DFT results

Task: estimate the r2SCAN meta-GGA result for Ru_Ir (next to 1 Au and 6 La) in La6Ir2CoAu in No. 146 (1 out of 6).
Answer: unit cell dimension a 7.231 Å, c 20.01 Å, average of the 7 shortest interatomic distances from the doping site 2.927 Å and relative change in volume per atom -0.549 %

Task: estimate the r2SCAN meta-GGA result for Pt_Ni (4-fold site) in Y2Ni3MnGe4 in No. 21 (1 out of 9) (remark: not the ground state).
Answer: unit cell dimension a 5.727 Å, lattice parameter b 5.731 Å, c 10.03 Å, average of the 4 shortest interatomic distances from the doping site 2.584 Å and relative change in volume per atom 0.955 %

Task: estimate the r2SCAN meta-GGA result for KAgSiF6 in No. 149.
Answer: unit cell dimension a 5.735 Å

Q: What does r2SCAN meta-GGA give for Ag substituting for Cu in CuHfP2 in P4/nmm (1 in 8)?
A: The unit cell dimension a is 3.593 Å, the c is 9.327 Å, the average of the 8 shortest interatomic distances from the doping site is 2.569 Å and the relative change in volume per atom is 1.673 %.

Task: estimate the r2SCAN meta-GGA result for LaYAl2 in No. 123.
Answer: unit cell dimension a 3.715 Å, c 7.391 Å, density ρ 4.587 g cm⁻³, mean NN distance 3.162 Å and separation of the closest pair of atoms 3.108 Å

Task: estimate the HSE06 hybrid DFT result for HP2-silicon(IV) sulfide.
Answer: unit cell dimension a 7.441 Å, lattice parameter b 7.550 Å, c 15.23 Å and lattice angle β of the conventional cell 101.3 deg

Task: estimate the r2SCAN meta-GGA result for Al_Ga in BaMnGa3 in No. 123 (1 out of 18) (remark: doubtful: the k-mesh, or the interpolation on it, may be too coarse).
Answer: unit cell dimension a 4.833 Å and c 4.820 Å

Task: estimate the r2SCAN meta-GGA result for MgLa2Zn3Al4 in P-4m2.
Answer: unit cell dimension a 4.342 Å and c 11.03 Å

Q: What does GGA-PBEsol give for a (100) film of W5Mo4 (ca. 9 Å thick)?
A: The unit cell dimension a is 3.143 Å, the lattice parameter b is 9.429 Å, the mean NN distance is 2.635 Å and the thickness between the outermost atoms is 7.553 Å.

Q: What does r²SCAN+D3(BJ) give for SnPtSe4 in C2/m?
A: The unit cell dimension a is 11.79 Å, the lattice parameter b is 3.774 Å and the c is 6.506 Å.

Q: What does GGA-PBEsol give for P substituting for Te (site 2 of 5) in Pb5Cd2Se2Te5 in Cm (1 in 15)?
A: The unit cell dimension a is 7.620 Å, the lattice parameter b is 4.347 Å, the c is 25.13 Å, the average of the 6 shortest interatomic distances from the doping site is 2.802 Å and the relative change in volume per atom is -1.386 %.

Task: estimate the r2SCAN meta-GGA result for Pb substituting for Sn (next to 4 Si) in Sn3Ge3Si2 in Pmm2 (1 in 12).
Answer: unit cell dimension a 4.193 Å, lattice parameter b 4.232 Å, c 11.99 Å, average of the 4 shortest interatomic distances from the doping site 2.650 Å and relative change in volume per atom 0.551 %

Task: estimate the r2SCAN meta-GGA result for Ta2Ti6Si5Ge3 in Pm.
Answer: unit cell dimension a 8.746 Å, lattice parameter b 3.609 Å and c 8.772 Å

Task: estimate the r2SCAN meta-GGA result for Sc_Sr (12-fold site) in Sr5Bi2O2 in No. 123 (1 out of 20).
Answer: unit cell dimension a 5.061 Å, c 10.09 Å, average of the 2 shortest interatomic distances from the doping site 2.056 Å and relative change in volume per atom -0.833 %

Q: What does GGA-PBEsol give for Fe_Ni in C15 NpNi2 (dopant: Fe, 6.25%) (remark: doubtful)?
A: The unit cell dimension a is 6.922 Å, the average of the 6 shortest interatomic distances from the doping site is 2.503 Å and the relative change in volume per atom is -0.373 %.

Q: What does r2SCAN meta-GGA give for Au_Zn (4-fold site) in Sr2Pt4Zn3Ga in No. 21 (1 out of 9)?
A: The unit cell dimension a is 6.073 Å, the lattice parameter b is 6.123 Å, the c is 10.55 Å, the average of the 4 shortest interatomic distances from the doping site is 2.685 Å and the relative change in volume per atom is 0.826 %.

Q: What does r2SCAN meta-GGA give for Lu substituting for Nb in B-Nb2O5 in C2/c (1 in 8)?
A: The unit cell dimension a is 12.90 Å, the lattice parameter b is 4.936 Å, the c is 5.688 Å, the average of the 6 shortest interatomic distances from the doping site is 2.184 Å and the relative change in volume per atom is 3.402 %.

Task: estimate the HSE06 hybrid DFT result for P substituting for S (site 2 of 7) in Ag4CdGe2S7 in Cc (1 in 14).
Answer: unit cell dimension a 17.53 Å, lattice parameter b 6.876 Å, c 10.79 Å, average of the 4 shortest interatomic distances from the doping site 2.388 Å and relative change in volume per atom 0.506 %

Task: estimate the r2SCAN meta-GGA result for MgInBi in No. 216.
Answer: unit cell dimension a 7.057 Å

Q: What does r2SCAN meta-GGA give for W_Sc (next to 4 Ga, 3 Pd and 1 Rh) in Sc4RhPdGa2 in No. 166 (1 out of 16)?
A: The unit cell dimension a is 4.604 Å, the c is 23.49 Å, the average of the 8 shortest interatomic distances from the doping site is 2.753 Å and the relative change in volume per atom is -0.332 %.

Task: estimate the r2SCAN meta-GGA result for As_Sb in Zr6IrSb2 in No. 189 (dopant: As, 25%).
Answer: unit cell dimension a 7.798 Å, c 3.662 Å, average of the 9 shortest interatomic distances from the doping site 2.923 Å and relative change in volume per atom -2.038 %

Task: estimate the r2SCAN meta-GGA result for I_S (site 3 of 3) in La3AgSnS7 in No. 173 (1 out of 28).
Answer: unit cell dimension a 10.45 Å, c 6.219 Å, average distance from the dopant site to its nearest neighbor 2.764 Å and relative change in volume per atom 2.168 %

Task: estimate the r2SCAN meta-GGA result for Zn_In (next to 3 P and 1 Sb) in In2GaP2Sb in No. 8 (1 out of 12).
Answer: unit cell dimension a 13.99 Å, lattice parameter b 4.103 Å, c 6.020 Å, average of the 4 shortest interatomic distances from the doping site 2.466 Å and relative change in volume per atom -1.718 %

Task: estimate the HSE06 hybrid DFT result for F_O (site 4 of 8) in HfTiGe2O8 in No. 8 (1 out of 24).
Answer: unit cell dimension a 10.60 Å, lattice parameter b 3.780 Å, c 7.471 Å, average of the 3 shortest interatomic distances from the doping site 2.160 Å and relative change in volume per atom 1.365 %